{"compound": "NbPI", "space_group": "P-6m2", "system": "+1.5% biaxial strain in the (0001) plane, other dimensions held", "method": "LDA", "theoretical band gap [eV]": 0.0}
{"compound": "Ag3 Li1", "space_group": "No. 194", "method": "PBEsol", "theoretical band gap [eV]": 0.0}
{"compound": "Nb1 O4 V1", "space_group": "No. 31", "method": "r²SCAN+rVV10", "theoretical band gap [eV]": 0.0}
{"compound": "Cd1 O4 Sn2 Zn1", "space_group": "No. 123", "method": "AM05", "theoretical band gap [eV]": 0.0}
{"compound": "Pb4 S1 Se3", "space_group": "No. 74", "method": "HSE06", "theoretical band gap [eV]": 0.7}
{"compound": "Al1 As2 In2 Sb1", "space_group": "No. 44", "method": "PBEsol", "remark": "doubtful: the gap is so narrow that the bands may be crossed or inverted", "theoretical band gap [eV]": 0.1}
{"compound": "Li2 Nb1 O6 Ta1", "space_group": "No. 146", "system": "-2.25% axial strain along [0001] at fixed cross-section", "method": "HSE06@PBE", "theoretical band gap [eV]": 5.5}
{"compound": "BaMn2Bi2", "space_group": "I4/mmm", "method": "PBE", "remark": "not the ground state", "theoretical band gap [eV]": 0.0}